Computed values

4H-SiC (P63mc) with Ti on 2.78% of the Si sites (1.3×10²¹ cm⁻³), periodic array of neutral dopants, site beside 4 C (quasi-cubic), at the undoped r2SCAN lattice, site symmetry 3m, no spin-orbit coupling by DFT-r2SCAN (remark: not checked against measurements; another form is close in energy, and other methods may prefer it) → doping-induced energy shift of the bottom level of the split CB edge manifold -0.186 eV, spectral weight (split conduction band edge, lowest level) 53 %, dopant-induced shift of the second-lowest CBM sublevel 0.064 eV, unfolded spectral weight of the second-lowest component of the split conduction band minimum 21 %, shift of the third-lowest component of the split CBM relative to the undoped CBM 0.241 eV, share of spectral weight in the third-lowest sublevel of the split CBM 18 %
cubic SrTiO3 (Pm-3m) with Hf/(Hf+Ti) = 3.7% (6.2×10²⁰ cm⁻³), periodic array of neutral dopants, at the undoped r2SCAN lattice, no spin-orbit coupling by LAK on r2SCAN geometries (remark: not checked against measurements; forms that distort the whole host were lower) → doping-induced energy shift of the bottom level of the split CB edge manifold 0.021 eV, spectral weight (split conduction band edge, lowest level) 89 %, dopant-induced shift of the second-lowest CBM sublevel 0.239 eV, unfolded spectral weight of the second-lowest component of the split conduction band minimum 10 %
MgZnO2 (Pmc2₁) with 6.25% Ge substitution for Zn (1.3×10²¹ cm⁻³), ordered alloy, periodic array of neutral dopants, at the undoped r2SCAN lattice, site symmetry m, no spin-orbit coupling by LAK on r2SCAN geometries (remark: not checked against measurements; another form is close in energy, and other methods may prefer it; the conduction band edge is ill-defined) → doping-induced energy shift of the bottom level of the split CB edge manifold -1.420 eV, spectral weight (split conduction band edge, lowest level) 29 %, dopant-induced shift of the second-lowest CBM sublevel 0.456 eV, unfolded spectral weight of the second-lowest component of the split conduction band minimum 68 %
Mn-substituted Si3Ge (P-4m2, 6.25% of Ge atoms replaced, dopant density 7.5×10²⁰ cm⁻³), ordered alloy, periodic array of neutral dopants, at the undoped r2SCAN lattice, no spin-orbit coupling by LAK on r2SCAN geometries (remark: not checked against measurements) → minority-spin energy shift of the lowest split CBM component (doped minus undoped) -0.047 eV, spectral weight of the lowest level of the split conduction band edge (minority spin) 64 %, energy shift on doping of the second-lowest component of the split conduction band minimum in the minority-spin channel 0.281 eV, minority-spin spectral weight of the second-lowest level of the split conduction band edge 27 %
S-site-doped 2H-MoS2 (P63/mmc) with an atomic ratio Br/(S + Br) of 2.08% (7.7×10²⁰ cm⁻³), bulk layered crystal, periodic array of neutral dopants, at the undoped r2SCAN+rVV10 lattice, site symmetry 3m, no spin-orbit coupling by r2SCAN on r2SCAN+rVV10 geometries (remark: not checked against measurements; another form is close in energy, and other methods may prefer it; its carriers are neither clearly free nor bound) → energy shift upon doping of the lowest majority-spin level of the split conduction band minimum -0.278 eV, spectral weight of the lowest sublevel of the split conduction band edge (majority spin) 21 %, doping-induced shift of the second-lowest majority-spin CBM sublevel -0.088 eV, spectral weight of the second-lowest component of the split conduction band edge, spin majority 16 %, majority-spin ΔE_CB of the third-lowest split conduction band edge level on doping -0.042 eV, spectral weight of level 3 (third-lowest in energy) of the split conduction band edge, majority spin 29 %
N-site-doped AlN (P63mc, [Bi]/([Bi]+[N]) = 2.78%, N_Bi = 1.3×10²¹ cm⁻³), periodic array of neutral dopants, at the undoped r2SCAN lattice, no spin-orbit coupling by HSE06 on r2SCAN geometries (remark: not checked against measurements) → doping-induced energy shift of the bottom level of the split CB edge manifold -0.122 eV, spectral weight (split conduction band edge, lowest level) 84 %, dopant-induced shift of the second-lowest CBM sublevel 1.314 eV, unfolded spectral weight of the second-lowest component of the split conduction band minimum 7 %
C-doped InAlP2 (P4̅m2), 6.25% C_P, 1.4×10²¹ cm⁻³, ordered alloy, periodic array of neutral dopants, at the undoped r2SCAN lattice, no spin-orbit coupling by LAK on r2SCAN geometries (remark: not checked against measurements) → doping-induced energy shift of the bottom level of the split CB edge manifold 0.033 eV, spectral weight (split conduction band edge, lowest level) 82 %, dopant-induced shift of the second-lowest CBM sublevel 0.487 eV, unfolded spectral weight of the second-lowest component of the split conduction band minimum 11 %
2H-MoSe2 (P63/mmc) with Zr on 4.17% of the Mo sites (6.7×10²⁰ cm⁻³), bulk layered crystal, periodic array of neutral dopants, at the undoped r2SCAN+rVV10 lattice, no spin-orbit coupling by r2SCAN on r2SCAN+rVV10 geometries (remark: not checked against measurements) → doping-induced energy shift of the bottom level of the split CB edge manifold -0.013 eV, spectral weight (split conduction band edge, lowest level) 39 %, dopant-induced shift of the second-lowest CBM sublevel 0.053 eV, unfolded spectral weight of the second-lowest component of the split conduction band minimum 31 %, shift of the third-lowest component of the split CBM relative to the undoped CBM 0.111 eV, share of spectral weight in the third-lowest sublevel of the split CBM 24 %
CdTe (F-43m) at a substitutional In doping level of 9.0×10²⁰ cm⁻³ (Cd-site dopant fraction x = 6.25%), periodic array of neutral dopants, at the undoped r2SCAN+rVV10 lattice, no spin-orbit coupling by LAK on r2SCAN geometries (remark: not checked against measurements; its carriers are neither clearly free nor bound; the conduction band edge is ill-defined) → energy shift upon doping of the lowest majority-spin level of the split conduction band minimum -0.330 eV, spectral weight of the lowest sublevel of the split conduction band edge (majority spin) 79 %, doping-induced shift of the second-lowest majority-spin CBM sublevel 0.673 eV, spectral weight of the second-lowest component of the split conduction band edge, spin majority 20 %
CdTe (F-43m) at a substitutional N doping level of 9.0×10²⁰ cm⁻³ (Te-site dopant fraction x = 6.25%), periodic array of neutral dopants, at the undoped r2SCAN+rVV10 lattice, no spin-orbit coupling by TASK on r2SCAN geometries (remark: not checked against measurements) → doping-induced energy shift of the bottom level of the split CB edge manifold -0.400 eV, spectral weight (split conduction band edge, lowest level) 83 %, dopant-induced shift of the second-lowest CBM sublevel 1.534 eV, unfolded spectral weight of the second-lowest component of the split conduction band minimum 13 %
InSb (F-43m) at a substitutional C doping level of 2.3×10²⁰ cm⁻³ (Sb-site dopant fraction x = 1.56%), periodic array of neutral dopants, at the undoped r2SCAN+rVV10 lattice, no spin-orbit coupling by DFT-r2SCAN (remark: not checked against measurements; the doped cell's gap is inverted) → doping-induced energy shift of the bottom level of the split CB edge manifold -0.124 eV, spectral weight (split conduction band edge, lowest level) 88 %, dopant-induced shift of the second-lowest CBM sublevel 0.544 eV, unfolded spectral weight of the second-lowest component of the split conduction band minimum 8 %
2H-MoSe2 (P63/mmc) with Os on 4.17% of the Mo sites (6.7×10²⁰ cm⁻³), bulk layered crystal, periodic array of neutral dopants, at the undoped r2SCAN+rVV10 lattice, site symmetry mm2, no spin-orbit coupling by r2SCAN on r2SCAN+rVV10 geometries (remark: not checked against measurements; another form is close in energy, and other methods may prefer it) → doping-induced energy shift of the bottom level of the split CB edge manifold -0.098 eV, spectral weight (split conduction band edge, lowest level) 48 %, dopant-induced shift of the second-lowest CBM sublevel 0.010 eV, unfolded spectral weight of the second-lowest component of the split conduction band minimum 30 %, shift of the third-lowest component of the split CBM relative to the undoped CBM 0.069 eV, share of spectral weight in the third-lowest sublevel of the split CBM 7 %